PBEsol gives Ca3Sr7 [No. 2] a lowest optical phonon frequency at Γ (imaginary shown as negative) of 35.33 1/cm.

HSE06 gives Pb2Pd [No. 140] (remark: doubtful: it includes the strain energy of another functional's geometry) a formation enthalpy of -0.31 eV per atom.

PBEsol predicts that NiCo5Ir [No. 8] has a cell parameter a of 4.384 Å, a b lattice parameter of 2.536 Å, a c lattice constant of 14.15 Å, a calculated density of 11.58 g cm⁻³, a mean distance to the closest neighbouring atom of 2.445 Å and a mean Ir–neighbor distance (12 nearest neighbors) of 2.563 Å.

MACE-MPA-0 (machine-learned potential) predicts that substitutional antimony on the cobalt site (Sb(Co)) in HfCo2Si2 [No. 139] (sublattice concentration 1/10) has a substitutional energy of 3.73 eV.

r2SCAN gives the (010) surface plane of RuNb3Ta2 [No. 65] (t_film = 6.8 Å) a workfunction of 4.54 eV.

r2SCAN predicts that substitutional strontium on the lanthanum site (Sr(La)) in Al4Sc5La [No. 123] (sublattice concentration 1/4) has a substitutional energy of 0.96 eV.

HISS gives substitutional selenium on the bromine site (Se(Br)) (site 1 of 4) in cesium tetrabromothallate (CsTlBr4) [No. 19] (3.12% Se substitution) a calculated maximum bandgap in the neighbourhood of the Fermi energy of 2.457 eV, a calculated E_gap (HOMO-LUMO) of 2.457 eV, a net spin magnetization integrated over the cell of 1 μB and a largest local spin magnetic moment μ_spin of 0.621 μB.

r2SCAN predicts that BiGa2Ir4Nb4Sb [No. 82] has a mh* (harmonic average over directions) of 0.459 mₑ and an alloy formation enthalpy from the I-42d parent compounds Nb2Ir2GaBi and Nb2Ir2GaSb of 1.620 meV per atom.

PBEsol+U gives a neutral strontium antisite on the lanthanum site (Sr(La)) in Ti2LaSrO6 [No. 31] (40 atoms per supercell) a DOS within ~0.4 eV of EF of 0.255 states/eV per atom.

r2SCAN gives the (100) surface plane of Hf2N2Se [No. 71] (t_film = 12.4 Å) an ionization potential (IP) of 4.15 eV.

HISS+SOC predicts that a 2D slab of PbGeI4 [No. 12] (2 monolayers) has a calculated band gap Eg of 2.62 eV.

PBEsol predicts that the (0001) surface of Ni3Sn [P63/mmc] (8.4 Å film) (remark: doubtful: the average over energy may be far from the value at the Fermi level itself, and can even change the other way) has a DOS within ~0.2 eV of EF of 1.202 states/eV per atom.